DFT results

| formula | symmetry | system | method | remark | ΔE<sub>f</sub> [eV] |
|---|---|---|---|---|---|
| intermetallic Pt<sub>3</sub>NiAl<sub>4</sub> | R3 | neutral interstitial hydrogen (H<sub>i</sub>), 32-atom supercell, referenced to the pure elements | BLYP | doubtful: it includes the strain energy of another functional's geometry | 0.96 |
| indium gallium arsenide InGa<sub>5</sub>As<sub>6</sub> | Pmm2 | neutral arsenic self-interstitial (As<sub>i</sub>), 24-atom supercell, referenced to the pure elements | DFT (PBEsol) | - | 2.82 |
| intermetallic CoCu<sub>2</sub>Al<sub>3</sub> | P4/mmm | neutral missing copper atom (v<sub>Cu</sub>), 24-atom supercell, referenced to the pure elements | DFT (PBEsol) | - | 0.33 |
| gold gallium oxide AuGaO<sub>2</sub> | P6<sub>3</sub>/mmc | neutral antisite gallium on the gold sublattice (Ga<sub>Au</sub>), 32-atom supercell, referenced to the pure elements | PET-OMat-S (machine-learned potential) | - | -0.97 |
| zinc-blende BeSe | F-43m | neutral Se interstitial, 54-atom cell, Se-rich | DFT (PBEsol) | - | 4.22 |
| H<sub>2</sub>InCrO<sub>4</sub> | Pm | neutral missing indium atom (v<sub>In</sub>), 32-atom supercell, referenced to the pure elements | DFT (PBE) | - | 3.33 |
| Ge<sub>5</sub>Si | Cm | neutral missing germanium atom (v<sub>Ge</sub>) (next to 4 Ge), in-plane strain: +1% biaxial, plane: (001), cell size: 30 atoms, μ_Si at the Si-rich limit | PET-OMAD-S (machine-learned potential) | - | 2.51 |
| gallium aluminum antimonide GaAl<sub>5</sub>Sb<sub>6</sub> | P3m1 | neutral antisite aluminum on the antimony sublattice (Al<sub>Sb</sub>) (site 1 of 6), 48-atom supercell, referenced to the pure elements | DFT-LDA | doubtful | 2.24 |